* Al2AsP (P3m1), (11-20) surface, 7.9 Å film: GGA-PBE electron affinity 3.83 eV
* 2H-WTe$_2$ (P6$_3$/mmc, #194), 2D sheet, thickness of 3 layers: PBE+rVV10L electron affinity 3.74 eV
* hieratite (K$_2$SiF$_6$), (1 1 0) facet, film 5.7 angstroms in thickness: GGA-PBE electron affinity 1.40 eV
* Li2AgBr3 (C2/m), (010) surface, 6.0 Å film: GGA-PBE electron affinity 3.30 eV
* S1 Se1 Te2 Zn4 (P3m1, #156), (11-20) facet, film 6.1 angstroms in thickness: GGA-PBEsol electron affinity 3.45 eV
* WMoS3Se (Cm), sheet, 2 layers: HSE06@PBE (remark: doubtful) electron affinity 4.20 eV
* Si2N2O (Cmc21), (110) surface, 9.4 Å film: PBE+D3 electron affinity 3.01 eV
* N5 Ta3, slab cut parallel to the (001) plane, about 10 Å thick, with antimony in place of the outermost tantalum: HSE06@PBE electron affinity 4.24 eV
* S1 Se3 W2 (P2/m, #10), 2D sheet, 1L nanosheet: rev-vdW-DF2 (remark: doubtful) electron affinity 3.51 eV
* wurtzite AlN (P6$_3$mc, #186), (10-10) facet, film 8.1 angstroms in thickness: HSE06@PBE electron affinity 2.72 eV; vs measured: AlN (wurtzite, P63mc): electron affinity 1.9 eV (298 K)
* Cu1 In1 Se2 (Pmn2$_1$, #31), (1 0 0) facet, film 6.2 angstroms in thickness: GGA-PBE electron affinity 4.37 eV; vs measured: Cu1 In1 Se2 (I-42d): electron affinity 4.58 eV
* Na2 S1 (Fm-3m, #225), (1 1 0) facet, film 6.8 angstroms in thickness: PBE+D3(BJ) electron affinity 2.43 eV
* Al2 C1 Te1 (R3m, #160), (11-20) facet, film 7.3 angstroms in thickness: WC electron affinity 3.78 eV
* fluorite CdF$_2$, (1 1 1) facet, film 15.9 angstroms in thickness: GGA-PBE electron affinity 5.29 eV; vs measured: CdF2 (fluorite, Fm-3m): electron affinity 4 eV (single crystal, photoemission yield)
* tetragonal γ-LiAlO$_2$, (0 0 1) facet, film 4.7 angstroms in thickness: HSE electron affinity 2.16 eV
* Ge1 O4 Si1 (P2$_1$, #4), (1 0 0) facet, film 4.4 angstroms in thickness: GGA-PBE electron affinity 4.27 eV
* Ge2 S1 Te1 (Cm, #8), (0 1 0) facet, film 6.0 angstroms in thickness: GGA-PBE electron affinity 4.20 eV
* Ge3 Si1 (R3m, #160), (11-20) facet, slab thickness 7.9 Å, H-passivated: GGA-PBEsol electron affinity 3.37 eV
* Al3 B1 P4 (Cm, #8), (0 1 0) facet, film 7.4 angstroms in thickness: GGA-PBE electron affinity 3.97 eV
* monoclinic GaTe (C2/m), sheet, 1 layer: PBE0@PBE electron affinity 2.94 eV
* As2 S3, 2D sheet: GGA-PBE electron affinity 3.41 eV
* O4 Si1 Sn1 (P-42$_1$m, #113), (1 0 0) facet, film 9.1 angstroms in thickness: PW91 electron affinity 5.60 eV
* zinc blende GaAs (F-43m, #216), (1 1 0) facet, film 4.0 angstroms in thickness: LDA electron affinity 3.95 eV; vs measured: electron affinity 4.07 eV (single crystal, (110) face, photoelectric threshold minus gap)
* H2 O6 V2 Zr1, neutral missing vanadium atom ($\mathrm{Va_{V}}$) in a sheet, supercell size: 33 atoms: GGA-PBE (remark: doubtful) electron affinity 5.70 eV
* Se1 Te1 Zn2 (R3m, #160), (11-20) facet, film 4.1 angstroms in thickness: GGA-PBEsol electron affinity 3.17 eV
* diamond cubic Si (Fd-3m, #227), (0 0 1) facet, slab thickness 20.4 Å, H-passivated: GGA-PBEsol electron affinity 4.07 eV
* Cd3ZnS2Se2 (Cm), (010) surface, 10.3 Å film: HSE electron affinity 3.78 eV
* Nb2 O5, 2D sheet: HSE electron affinity 6.15 eV
* PtS2 (P-3m1), sheet, 1 layer: LDA electron affinity 4.83 eV
* BN (Fmm2), sheet, 3 layers: HSE06@PBE electron affinity 1.42 eV; vs measured: BN (cubic, F-43m): electron affinity -0.3 eV
* Al3 As5 In2 (Imm2, #44), (1 0 0) facet, film 6.2 angstroms in thickness: MS2 electron affinity 4.85 eV
* KYF4 (R-3m), (11-20) surface, 4.0 Å film: LDA electron affinity 1.43 eV